* aqueous cleavage of the Ge-Ge bond of Ge(OH)3-GeH3 (a cluster model of germanium) by F⁻ with NH4⁺, 3 extra explicit H2O, [preassociated etchant] = 1 M, associative mechanism: r2SCAN-D4/SMD//B3LYP-D4 (remark: this method missed its lab check; ωB97M-V's barriers for Ge and SiGe are far above those from measured etch rates) Gibbs energy barrier at 25 °C (largest rise from the reactants or any minimum reached first) 121.1 kJ/mol, log10 of the Eyring rate per bond in s⁻¹ (25 °C, 1 mol/L of preassociated etchant) -8.4
* the aqueous cleavage of the Ge-Ge bond of GeH3-GeH3 (a cluster model of germanium) by water (helped by NH3), 3 further explicit waters, etchant at 1 mol/L, direct path with no adduct: LC-ωPBE-D3(BJ)/SMD//B3LYP-D4 (remark: this method missed its lab check; ωB97M-V's barriers for Ge and SiGe are far above those from measured etch rates) Gibbs energy barrier at 25 °C (largest rise from the reactants or any minimum reached first) 140.5 kJ/mol, log10 of the Eyring rate per bond in s⁻¹ (25 °C, 1 mol/L of etchant) -11.8
* the aqueous oxidation of the Si-Si bond of Si(SiH3)F2-SiH3 (a cluster model of silicon) by H2O2, 1 further explicit water, etchant at 1 mol/L, an alternative to the lowest path found, one-step oxidation: r2SCAN-D4/SMD//B3LYP-D4 (remark: this method missed its lab check) Gibbs energy barrier at 25 °C (largest rise from the reactants or any minimum reached first) 56.0 kJ/mol
* aqueous cleavage of the Si-O bond of Si(OH)-O at a corner of the cube Si8O12, whose other corners bear H (a cluster model of SiO2) by HF, 3 extra explicit H2O, [etchant] = 1 M, associative pathway: ωB97M-V/C-PCM//B3LYP-D4 (remark: this method missed its lab check) Gibbs energy barrier at 25 °C (largest rise from the reactants or any minimum reached first) 76.7 kJ/mol, log10 of the Eyring rate per bond in s⁻¹ (25 °C, 1 mol/L of etchant) -0.6
* the aqueous cleavage of the Zr-N bond of Zr(OH)3-NHZr(OH)3 (a cluster model of the oxidised surface of a nitride of Zr) by HCl, 3 further explicit waters, etchant at 1 mol/L, its parts already together, a path on which the metal first binds the new group: r2SCAN-D4/SMD//B3LYP-D4 (remark: this method missed its lab check; the metal has fewer neighbors than in many solids, so may react far more easily than its film; the metal may hold too few waters; ωB97M-V's barriers on metals are below measured ones; forms with a further bridge, which can be much lower, were left out) Gibbs energy barrier at 25 °C (largest rise from the reactants or any minimum reached first) 42.6 kJ/mol, log10 of the Eyring rate per bond in s⁻¹ (25 °C, 1 mol/L of preassociated etchant) 5.3
* the aqueous cleavage of the Si-H bond of SiH(SiH3)2-H (a cluster model of silicon) by OH⁻, 2 further explicit waters, etchant at 1 mol/L, associative path: PBE0-D3(BJ)/SMD//B3LYP-D4 (remark: this method missed its lab check; rough, as its top isn't a saddle) Gibbs energy barrier at 25 °C (largest rise from the reactants or any minimum reached first) 50.0 kJ/mol, log10 of the Eyring rate per bond in s⁻¹ (25 °C, 1 mol/L of etchant) 4.0
* the aqueous cleavage of the Si-O bond of Si(OH)3-OSn(OH)3 (a cluster model of a silicate of Sn) by water (helped by H3PO4), 3 further explicit waters, etchant at 1 mol/L, an alternative to the lowest path found, associative path: PBE0-D3(BJ)/SMD//B3LYP-D4 (remark: this method missed its lab check; the metal has fewer neighbors than in many solids, so may react far more easily than its film; the metal may hold too few waters; forms with a further bridge, which can be much lower, were left out) Gibbs energy barrier at 25 °C (largest rise from the reactants or any minimum reached first) 68.7 kJ/mol
* Ge(OH)3-OSiH3 + F⁻(aq) (Ge–O cleavage, SiGe oxide cluster model), 6 extra explicit H2O, [etchant] = 1 M, associative pathway: r2SCAN-D4/SMD//B3LYP-D4 (remark: this method missed its lab check) Gibbs energy barrier at 25 °C (largest rise from the reactants or any minimum reached first) 46.7 kJ/mol, log10 of the Eyring rate per bond in s⁻¹ (25 °C, 1 mol/L of etchant) 4.6
* H3PO4-assisted hydrolysis of the Si–O bond in Si(OH)3-OAl(OH)2(H2O) (aluminum silicate cluster model) in aqueous solution, 3 extra explicit H2O, [etchant] = 1 M, associative pathway: ωB97M-V/SMD//B3LYP-D4 (remark: this method missed its lab check; the metal has fewer neighbors than in many solids, so may react far more easily than its film; the metal may hold too few waters; forms with a further bridge, which can be much lower, were left out) Gibbs energy barrier at 25 °C (largest rise from the reactants or any minimum reached first) 84.0 kJ/mol, log10 of the Eyring rate per bond in s⁻¹ (25 °C, 1 mol/L of etchant) -1.9
* Ge–Si bond cleavage in GeH2F-SiH3 (a cluster model of SiGe) by F⁻ in aqueous solution, 1 M etchant, 3 more waters treated explicitly, associative channel, distinct from the lowest-lying path found: PBE0-D3(BJ)/SMD//B3LYP-D4 (remark: this method missed its lab check; rough, as a constrained structure stands in for a saddle; ωB97M-V's barriers for Ge and SiGe are far above those from measured etch rates) Gibbs energy barrier at 25 °C (largest rise from the reactants or any minimum reached first) 149.4 kJ/mol
* the aqueous oxidation of the Zn-Se bond of Zn(OH)(H2O)2-SeH (a cluster model of ZnSe) by Br2, 3 further explicit waters, etchant at 1 mol/L, an alternative to the lowest path found, multistep oxidation: ωB97M-V/SMD//B3LYP-D4 (remark: this method missed its lab check; rough, as a constrained structure stands in for a saddle; the vibrations don't confirm a saddle; the metal has fewer neighbors than in many solids, so may react far more easily than its film; the metal may hold too few waters; ωB97M-V's barriers on metals are below measured ones) Gibbs energy barrier at 25 °C (largest rise from the reactants or any minimum reached first) 12.3 kJ/mol
* OH⁻-mediated Mo–O bond scission in the MoO3 model cluster MoO2(OH)-OMoO2OH in water, 6 more waters included explicitly, 1 mol dm⁻³ etchant, proceeds by hydrolysis: LC-ωPBE-D3(BJ)/SMD//B3LYP-D4 (remark: this method missed its lab check; the metal has fewer neighbors than in many solids, so may react far more easily than its film; the metal may hold too few waters; ωB97M-V's barriers on metals are below measured ones; forms with a further bridge, which can be much lower, were left out) Gibbs energy barrier at 25 °C (largest rise from the reactants or any minimum reached first) 36.3 kJ/mol, log10 of the Eyring rate per bond in s⁻¹ (25 °C, 1 mol/L of etchant) 6.4
* the aqueous cleavage of the Si-N bond of Si(OH)3-NHSiH3 (a cluster model of silicon nitride) by acid hydrolysis with H3O⁺, 2 further explicit waters, etchant at 1 mol/L, associative path: ωB97M-V/C-PCM//B3LYP-D4 (remark: this method missed its lab check; ωB97M-V's Si-N barriers are far below those from measured etch rates) Gibbs energy barrier at 25 °C (largest rise from the reactants or any minimum reached first) 37.4 kJ/mol, log10 of the Eyring rate per bond in s⁻¹ (25 °C, 1 mol/L of etchant) 6.2
* Si-Ge bond oxidation by H2O2 + HCl in water (SiGe, cluster model SiH(GeH3)2-GeH3), 3 more explicit waters, c(etchant) = 1 mol/L, etchant preassembled, oxidation in one step: LC-ωPBE-D3(BJ)/SMD//B3LYP-D4 (remark: this method missed its lab check; ωB97M-V's barriers for Ge and SiGe are far above those from measured etch rates) Gibbs energy barrier at 25 °C (largest rise from the reactants or any minimum reached first) 160.2 kJ/mol, log10 of the Eyring rate per bond in s⁻¹ (25 °C, 1 mol/L of preassociated etchant) -15.3
* aqueous cleavage of the Si-O bond of SiF-O at a corner of the prism Si6O9, on the edge between its two triangles, whose other corners bear H (a cluster model of SiO2) by F⁻, 1 M etchant, 3 more waters treated explicitly, associative channel, distinct from the lowest-lying path found: LC-ωPBE-D3(BJ)/SMD//B3LYP-D4 (remark: this method missed its lab check) Gibbs energy barrier at 25 °C (largest rise from the reactants or any minimum reached first) 60.6 kJ/mol
* OH⁻-mediated Ta–O bond scission in the Ta2O5 model cluster TaO(OH)2-OTaO(OH)2 in water, no additional explicit H2O molecules, 1 mol/L etchant, hydrolytic route: ωB97M-V/C-PCM//B3LYP-D4 (remark: this method missed its lab check; rough, as its top isn't a saddle; the metal has fewer neighbors than in many solids, so may react far more easily than its film; the metal may hold too few waters; with so few waters the barrier may be far off; ωB97M-V's barriers on metals are below measured ones; forms with a further bridge, which can be much lower, were left out) Gibbs energy barrier at 25 °C (largest rise from the reactants or any minimum reached first) 91.8 kJ/mol, log10 of the Eyring rate per bond in s⁻¹ (25 °C, 1 mol/L of etchant) -3.3
* aqueous reaction of HF with GeF3-NH2 (a model cluster for the oxidised surface of germanium nitride) that breaks the Ge–N bond, 1 M etchant, 3 more waters treated explicitly, associative channel, distinct from the lowest-lying path found: ωB97M-V/SMD//B3LYP-D4 (remark: this method missed its lab check) Gibbs energy barrier at 25 °C (largest rise from the reactants or any minimum reached first) 93.2 kJ/mol
* H3PO4-mediated Ge–O cleavage of Ge(OH)2F-OSiH3 in water (cluster model for the oxide of SiGe), 3 extra explicit H2O, [etchant] = 1 M, associative pathway: ωB97M-V/C-PCM//B3LYP-D4 (remark: this method missed its lab check) Gibbs energy barrier at 25 °C (largest rise from the reactants or any minimum reached first) 72.6 kJ/mol, log10 of the Eyring rate per bond in s⁻¹ (25 °C, 1 mol/L of etchant) 0.1
* aqueous cleavage of the Si-O bond of Si(CH2Cl)(CH3)2-OSiH3 (a cluster model of a silylated oxide or low-k film) by HF with H3O⁺, 3 additional explicit water molecules, 1 M preassociated etchant, direct pathway without adduct formation: ωB97M-V/C-PCM//B3LYP-D4 (remark: this method missed its lab check) Gibbs energy barrier at 25 °C (largest rise from the reactants or any minimum reached first) 91.0 kJ/mol, log10 of the Eyring rate per bond in s⁻¹ (25 °C, 1 mol/L of preassociated etchant) -3.1
* the aqueous cleavage of the Si-Si bond of SiH2(SiH3)-SiH3 (a cluster model of silicon) by water, 6 further explicit waters, in pure water, direct path with no adduct: ωB97M-V/SMD//B3LYP-D4 (remark: this method missed its lab check) Gibbs energy barrier at 25 °C (largest rise from the reactants or any minimum reached first) 119.4 kJ/mol, log10 of the Eyring rate per bond in s⁻¹ (25 °C, in pure water) -8.1
* the aqueous cleavage of the Hf-O bond of HfF3-OSi(OH)3 (a cluster model of a silicate of Hf) by H3PO4, 3 further explicit waters, etchant at 1 mol/L, an alternative to the lowest path found, a path on which the metal first binds the new group: r2SCAN-D4/SMD//B3LYP-D4 (remark: this method missed its lab check; the metal has fewer neighbors than in many solids, so may react far more easily than its film; the metal may hold too few waters; ωB97M-V's barriers on metals are below measured ones; forms with a further bridge, which can be much lower, were left out) Gibbs energy barrier at 25 °C (largest rise from the reactants or any minimum reached first) 40.3 kJ/mol
* breaking of the Si-O bond in Si(OH)3-OB(OH)3⁻ (a model cluster for borosilicate glass) by H2PO4⁻ in aqueous solution, 1 M etchant, 3 more waters treated explicitly, associative channel, distinct from the lowest-lying path found: LC-ωPBE-D3(BJ)/SMD//B3LYP-D4 (remark: this method missed its lab check; continuum solvation is poor at so high a charge) Gibbs energy barrier at 25 °C (largest rise from the reactants or any minimum reached first) 56.7 kJ/mol
* Al–N bond cleavage in AlCl2(H2O)-NH2 (a cluster model of AlN) by HBr in aqueous solution, 3 additional explicit water molecules, 1 M preassociated etchant, incoming ligand binds to the metal first: PBE0-D3(BJ)/SMD//B3LYP-D4 (remark: this method missed its lab check; the metal has fewer neighbors than in many solids, so may react far more easily than its film; the metal may hold too few waters; ωB97M-V's barriers on metals are below measured ones) Gibbs energy barrier at 25 °C (largest rise from the reactants or any minimum reached first) 92.3 kJ/mol, log10 of the Eyring rate per bond in s⁻¹ (25 °C, 1 mol/L of preassociated etchant) -3.4
* attack by H2O2, with retention of its O–O bond, that ruptures the Sc–O bond of a Sc(OH)2(H2O)-OSc(OH)2(H2O) cluster representing Sc2O3 in aqueous medium, 3 extra explicit H2O, [etchant] = 1 M, incoming ligand coordinates to the metal first: r2SCAN-D4/SMD//B3LYP-D4 (remark: this method missed its lab check; the metal has fewer neighbors than in many solids, so may react far more easily than its film; the metal may hold too few waters; ωB97M-V's barriers on metals are below measured ones; forms with a further bridge, which can be much lower, were left out) Gibbs energy barrier at 25 °C (largest rise from the reactants or any minimum reached first, even off the path) 44.5 kJ/mol, log10 of the Eyring rate per bond in s⁻¹ (25 °C, 1 mol/L of etchant) 5.0
* splitting of the Si–N linkage of SiF3-N(SiH3)2 (a molecular model of silicon nitride) by a pair of HF molecules in aqueous media, associative route in 1 M pre-associated etchant with 3 extra explicit solvent waters, an alternative to the lowest-lying route located: LC-ωPBE-D3(BJ)/SMD//B3LYP-D4 (remark: this method missed its lab check; ωB97M-V's Si-N barriers are far below those from measured etch rates) Gibbs energy barrier at 25 °C (largest rise from the reactants or any minimum reached first) 42.6 kJ/mol
* attack of F⁻(aq) that cleaves the Sc–O linkage in Sc(OH)2(H2O)–OSi(OH)3 (a molecular model of scandium silicate), 3 extra explicit H2O, [etchant] = 1 M, incoming ligand coordinates to the metal first: ωB97M-V/SMD//B3LYP-D4 (remark: this method missed its lab check; the metal has fewer neighbors than in many solids, so may react far more easily than its film; the metal may hold too few waters; ωB97M-V's barriers on metals are below measured ones; forms with a further bridge, which can be much lower, were left out) Gibbs energy barrier at 25 °C (largest rise from the reactants or any minimum reached first) 46.6 kJ/mol, log10 of the Eyring rate per bond in s⁻¹ (25 °C, 1 mol/L of etchant) 4.6
* Si-Si bond cleavage in SiH(SiH3)2-SiH3 (a cluster model of silicon) by HF2⁻ in aqueous solution, 1 M etchant, 4 more waters treated explicitly, associative channel, distinct from the lowest-lying path found: PBE0-D3(BJ)/SMD//B3LYP-D4 (remark: this method missed its lab check; rough, as a constrained structure stands in for a saddle) Gibbs energy barrier at 25 °C (largest rise from the reactants or any minimum reached first) 129.8 kJ/mol
* aqueous Si-O scission with the H3PO4/H3O⁺ pair as the etchant (Si(OSiH3)2(OH)-OH cluster for SiO2), 3 extra explicit H2O, [preassociated etchant] = 1 M, associative mechanism: ωB97M-V/SMD//B3LYP-D4 (remark: this method missed its lab check) Gibbs energy barrier at 25 °C (largest rise from the reactants or any minimum reached first) 68.7 kJ/mol, log10 of the Eyring rate per bond in s⁻¹ (25 °C, 1 mol/L of preassociated etchant) 0.8
* aqueous cleavage of the Si-O bond of Si(OH)3-OC2H5 (a cluster model of deposited SiO2) by H3PO4, 1 M etchant, 3 more waters treated explicitly, associative channel, distinct from the lowest-lying path found: LC-ωPBE-D3(BJ)/SMD//B3LYP-D4 (remark: this method missed its lab check) Gibbs energy barrier at 25 °C (largest rise from the reactants or any minimum reached first) 62.7 kJ/mol
* H3PO4-aided aqueous reaction of water with the SiGe model cluster Ge(OH)3-SiH3 that breaks the Ge–Si bond, extra explicit H2O: 3, etchant: 1 mol/L, pathway: direct, no adduct: LC-ωPBE-D3(BJ)/SMD//B3LYP-D4 (remark: this method missed its lab check; ωB97M-V's barriers for Ge and SiGe are far above those from measured etch rates) Gibbs energy barrier at 25 °C (largest rise from the reactants or any minimum reached first) 189.8 kJ/mol, log10 of the Eyring rate per bond in s⁻¹ (25 °C, 1 mol/L of etchant) -20.5
* the aqueous cleavage of the Si-O bond of Si(OH)3-OPO(OH)2 (a cluster model of phosphosilicate glass) by F⁻ with NH4⁺, 3 further explicit waters, etchant at 1 mol/L, its parts already together, associative path: r2SCAN-D4/SMD//B3LYP-D4 (remark: this method missed its lab check) Gibbs energy barrier at 25 °C (largest rise from the reactants or any minimum reached first) 34.0 kJ/mol, log10 of the Eyring rate per bond in s⁻¹ (25 °C, 1 mol/L of preassociated etchant) 6.8
* the aqueous cleavage of the Si-N bond of Si(NHSiH3)2(NH2)-NHSiH3 (a cluster model of silicon nitride) by HF2⁻ with NH4⁺, 3 further explicit waters, etchant at 1 mol/L, its parts already together, associative path: ωB97M-V/SMD//B3LYP-D4 (remark: this method missed its lab check; probably overstates the barrier, as another protonated group would leave first; ωB97M-V's Si-N barriers are far below those from measured etch rates) Gibbs energy barrier at 25 °C (largest rise from the reactants or any minimum reached first) 47.4 kJ/mol, log10 of the Eyring rate per bond in s⁻¹ (25 °C, 1 mol/L of preassociated etchant) 4.5